DFT results

According to our DFT code (PBE), −1.3% strained Rh/Ir/Pd(111) has a d-band center of -2.02 eV, a lowest energy of exchange with the subsurface layer of -0.02 eV, an OH scaling-relation residual of -0.19 eV and an overpotential η of oxygen reduction of 1.59 V. According to VASP (RPBE), the Au overlayer on Pt(111) has a d-band center of -3.12 eV, a lowest energy of exchange with the subsurface layer of 0.18 eV, an OH scaling-relation residual of 0.14 eV and an overpotential η of oxygen reduction of 0.858 V. According to our DFT code (PBE), Pd/Ru(0001) has a d-band center of -2.34 eV, a lowest energy of exchange with the subsurface layer of 1.00 eV, an OH scaling-relation residual of -0.08 eV and an overpotential η of oxygen reduction of 0.927 V. According to our DFT code (PBE), Ir3Ge/Ir(111) under +1.5% strain at 250 °C has a d-band center of -2.13 eV, a lowest energy of exchange with the subsurface layer of 0.42 eV, a wavenumber of the C–O stretching vibration of CO adsorbed atop of 2031 cm⁻¹ and a CO coverage θ of 0.50 ML. According to VASP (RPBE), Pt3Au/Rh/Pd(111) under −2% strain has a d-band center of -2.25 eV, a lowest energy of exchange with the subsurface layer of 0.21 eV, an OH scaling-relation residual of 0.20 eV, an overpotential η of oxygen reduction of 0.512 V and a hydrogen overpotential of 0.07 V. According to RPBE, the Pt/Pd/Ir(111) surface (T = 110 °C) has a d-band center of -2.13 eV and a lowest energy of exchange with the subsurface layer of 0.04 eV. According to our DFT code (PBE), Pt3Sn/Re/Pd(111) (ε = +2%, T = 50 °C) has a d-band center of -2.91 eV, a lowest energy of exchange with the subsurface layer of 0.43 eV, an adsorption energy per adsorbed CO of -1.13 eV, a stretching frequency ν(M–CO) at the on-top site of 435 cm⁻¹ and a wavenumber of the C–O stretching vibration of CO adsorbed atop of 2047 cm⁻¹. According to RPBE, the palladium (111) facet at a temperature of 180 °C and a strain of −1.7% has a d-band center of -1.79 eV and a lowest energy of exchange with the subsurface layer of 0.00 eV. According to VASP (RPBE), Cu3Rh/Rh(111) at −1% strain has a d-band center of -1.97 eV, a lowest energy of exchange with the subsurface layer of 0.24 eV, an overpotential η of oxygen reduction of 1.30 V and a hydrogen overpotential of 0.20 V. According to RPBE, Pt/Pd/Rh(111) at −1% strain has a d-band center of -2.23 eV, a lowest energy of exchange with the subsurface layer of -0.01 eV and an OH scaling-relation residual of 0.22 eV. According to VASP (RPBE), Pt/Os/Ru(0001) at −2% strain, 170 °C has a d-band center of -2.67 eV, a lowest energy of exchange with the subsurface layer of 0.44 eV, an adsorption energy per adsorbed CO of -1.22 eV, a stretching frequency ν(M–CO) at the on-top site of 522 cm⁻¹ and a wavenumber of the C–O stretching vibration of CO adsorbed atop of 2081 cm⁻¹. At the DFT code (PBE) level, Rh3Ag/Rh(111) at +2% strain, 200 °C shows a d-band center of -1.74 eV, a lowest energy of exchange with the subsurface layer of 0.76 eV, a wavenumber of the C–O stretching vibration of CO adsorbed atop of 2013 cm⁻¹, a desorption temp. of 593 K and a CO coverage θ of 0.50 ML. According to RPBE, Pd3Au/Ru(0001) has a d-band center of -2.19 eV, a lowest energy of exchange with the subsurface layer of 1.71 eV and an OH scaling-relation residual of 0.09 eV. At the DFT code (PBE) level, Pt on Re(0001) at 150 °C shows a d-band center of -2.83 eV, a lowest energy of exchange with the subsurface layer of 0.12 eV, an adsorption energy per adsorbed CO of -1.29 eV, a stretching frequency ν(M–CO) at the on-top site of 449 cm⁻¹ and a wavenumber of the C–O stretching vibration of CO adsorbed atop of 2057 cm⁻¹. According to VASP (RPBE), Pd3Cu/Ir(111) at −0.3% strain, 180 °C has a d-band center of -1.98 eV, a lowest energy of exchange with the subsurface layer of 0.54 eV, a wavenumber of the C–O stretching vibration of CO adsorbed atop of 2062 cm⁻¹ and a CO coverage θ of 0.41 ML. According to VASP (RPBE), −1% strained Pd(111) with a surface layer of Rh has a d-band center of -1.44 eV, a lowest energy of exchange with the subsurface layer of -0.39 eV, an overpotential η of oxygen reduction of 1.40 V, a hydrogen overpotential of 0.36 V and a dissolution potential of 0.597 V.